Mg1 O2 Zn1 [No. 51]; r²SCAN+D4; volume: 9.4 A^3/atom
Al4 As8 Ga3 In1 [No. 6], neutral arsenic-on-gallium antisite defect (site 2 of 3), calculated in a cell of 32 atoms; HSE06; computed width of the largest electronic gap close to E_F: 0.206 eV; computed E_gap (HOMO-LUMO): 0.206 eV
orthorhombic zinc silicon nitride [No. 33], bismuth replacing zinc, on 1 of 8 sublattice sites; PBE0-1/3; computed E_gap (HOMO-LUMO): 2.470 eV; net spin magnetization integrated over the cell: 1 μ_B; maximum site-projected spin moment: 0.173 μ_B
Ni2 Si3 V1 [No. 115], bismuth replacing silicon (site 1 of 3), 8.33% Bi doping; LDA (remark: doubtful); net spin magnetization integrated over the cell: 0.002 μ_B; maximum site-projected spin moment: 0.000 μ_B
Au1 Ga3 Sc2 [No. 156]; PBEsol; bulk modulus B: 98 GPa
Al2 In6 P5 Sb3 [No. 6], cadmium replacing indium (site 5 of 6), on 1 of 12 sublattice sites; PBEsol; ΔE_sub: 0.19 eV
Ag4BiSb [F-43m], neutral N interstitial, 24-atom cell; HSE06; DOS within ~0.4 eV of E_F: 0.297 states/eV per atom
Cu2 Mg1 O14 P4 Zn1 [No. 5]; MACE-MPA-0 (machine-learned potential); formation enthalpy: -2.08 eV/atom
Al3 Au2 Ni1 Sc2 Zr1, film, in (010) orientation,, t_film ≈ 12 Å, surface ∥ parent {10-10}_hex; HSE12s; DOS within ~0.2 eV of E_F: 0.494 states/eV per atom
(11-20) Ca1 O6 Ru2 surface [No. 162], 10.4-Å-thick slab; PBEsol; γ_surf: 0.96 J/m²
ε-tantalum(III) nitride [No. 189], iridium replacing tantalum (6-fold site), on 1 of 18 sublattice sites; HSE06; DOS within ~0.4 eV of E_F: 0.104 states/eV per atom
Co2 Cu1 Ni1 [No. 156]; r2SCAN; computed band-gap energy: 0.00 eV